First-principles data

When RbK3Cl4F4 [Amm2, No. 38] is calculated with DFT-HSE06 (remark: doubtful: it includes the strain energy of another functional's geometry), the RbClF–KClF mixing energy (I4/mmm endmembers as reference) is 3.888 meV atom⁻¹.
We ran WC on KRb3Cl4F4 [Amm2] (remark: doubtful: it includes the strain energy of another functional's geometry) and found that its RbClF–KClF mixing energy (I4/mmm endmembers as reference) is 3.448 meV atom⁻¹.
When KRbCl2F2 [Cmcm, No. 63] is calculated with r2SCAN+rVV10, the RbClF–KClF mixing energy (I4/mmm endmembers as reference) is 6.854 meV atom⁻¹.